CuAu-I-type PtMn, +2% axial strain in the [001] direction by PBEsol -> magnetic moment per atom 0.00 μB/atom
CrVO3 in R3c, No. 161 by PBE -> magnetic moment per atom 0.00 μB/atom
MnFeGaAs in P21, No. 4, +2.25% (010) biaxial strain, out-of-plane dimension fixed by LDA -> magnetic moment per atom 0.82 μB/atom
TiWCo4 in F-43m, No. 216 by PBEsol -> magnetic moment per atom 0.28 μB/atom
Fe2MnNi9 in Cmmm, No. 65 by PBEsol -> magnetic moment per atom 1.21 μB/atom
SbFeO3 in R3c, No. 161 by r2SCAN -> magnetic moment per atom 0.00 μB/atom
MgMnCo2Ag2 in P21/m, No. 11, -1.5% axial strain in the [001] direction by PBEsol -> magnetic moment per atom 0.85 μB/atom
L10 NiPt in P4/mmm by r2SCAN -> magnetic moment per atom 0.63 μB/atom; vs lab value: NiPt (disordered, Fm-3m): saturation moment per atom = 0.25 μB (disordered, vibrating sample magnetometer)
theophrastite (H2NiO2), +1.5% (0001) biaxial strain, out-of-plane dimension fixed by rev-vdW-DF2 -> magnetic moment per atom 0.40 μB/atom
KCo2Se2 in I4/mmm, at 1.5 GPa by r2SCAN -> magnetic moment per atom 0.85 μB/atom
Fe3TeO6 in R3, No. 146 by LDA -> magnetic moment per atom 0.41 μB/atom
V2HF in P-4m2, No. 115, same cell size and shape as Ti2HF by PBE -> magnetic moment per atom 0.71 μB/atom
Co2Pt2PdNi in C2/m, at 1.5 GPa by PBE -> magnetic moment per atom 0.93 μB/atom
GeMo2SnTe6 in R3, No. 146, -1.5% (0001) biaxial strain, out-of-plane dimension fixed by LDA -> magnetic moment per atom 0.00 μB/atom
CoCu3 in R-3m, No. 166 by r2SCAN -> magnetic moment per atom 0.47 μB/atom
HgMn3Te4 in P-3m1, No. 164, ferromagnetic (10-10) sheets with alternating magnetization by PBE -> magnetic moment per atom 0.00 μB/atom